Simulation summary

Task: estimate the HISS result for V_O + S near the interface of a-SiO₂ on a-InGaZnO₄ (model 2) (0.5 angstroms inside the InGaZnO₄ (amorphous) from interface 2) (remark: one site in one model; the defect moves or rebonds away from this site; a lower structure may be missing; not checked against measurements).
Answer: binding energy E_b referenced to an isolated S atom, positive for a bound state, for the Fermi level at the valence band maximum of amorphous InGaZnO₄ -1.89 eV, S binding energy with E_F at midgap of a-InGaZnO₄ (free-atom reference, positive = bound) 0.61 eV and S binding energy with E_F at the conduction band edge of a-InGaZnO₄ (free-atom reference, positive = bound) 4.16 eV